First-principles data

Q: What does r2SCAN give for extra O atom at an interstitial site near the amorphous HfO2/amorphous In3GaZn2O8 interface (a-HfO2, 1.0 Å from interface 1, bonding 1 In + 2 O (charge +2) / 1 Hf + 1 In + 1 Zn (charge -2)) (remark: one site in one model; a metastable level in HSE06; the same calculation in HSE06 missed its lab check)?
A: The defect level (0/-1) above E_V of a-In3GaZn2O8 is 0.81 eV.